Computed values

HSE06 ΔSCF on r2SCAN+rVV10 geometries gives a surface Al atom (bonded to 3 O, and to C of the adsorbate; 0.5 Å above the adsorbate-free surface's top heavy atom; one of 2 alike) beside reacted InMe3 (split into CH3In (on O) and 2 × CH3 (on Al)) on clean α-Al2O3(0001) slab (adsorbate coverage of 0.73 per nm²) (remark: its lab check passed, but had no case like this; other products may be lower) an Al 2p3/2 BE shift from the substrate signal of -0.90 eV.

PBEsol ΔSCF on r2SCAN+rVV10 geometries gives a surface Al atom (bonded to 6 Ni and 2 Al, and to 2 O of the adsorbate; 0.3 Å above the adsorbate-free surface's top heavy atom) beside reacted O3 (split into 3 × O (on Al and Ni)) on clean NiAl(110) surface (adsorbate coverage of 1.08 per nm²) (remark: its lab check passed, but had no case like this; other products may be lower) an Al 2p3/2 BE shift from the substrate signal of 0.58 eV.

HSE06 ΔSCF on r2SCAN+rVV10 geometries gives a surface Al atom (bonded to 3 N, and to O of the adsorbate; 0.1 Å below the adsorbate-free surface's top heavy atom) beside intact adsorbed iPrOH on bare AlN(10-10) (coverage 1.08 per nm²) (remark: its lab check passed, but had no case like this; at best metastable, as a reacted form is lower) an Al 2p3/2 BE shift from the substrate signal of 0.62 eV.

RPBE ΔSCF on r2SCAN+rVV10 geometries gives an Al atom (in C2H6Al; bonded to 2 C, and to 2 Ru of the surface) of reacted AlHMe2 (split into C2H6Al (on Ru) and H (on Ru)) on clean RuAl(110) surface (adsorbate coverage of 1.00 per nm²) (remark: not checked against measurements; other products may be lower) a core-level Al 2p3/2 binding-energy shift (relative to Al bonded to H and 2 C in gaseous AlHMe2, after adding the adsorbate-free surface's work function) of -2.49 eV.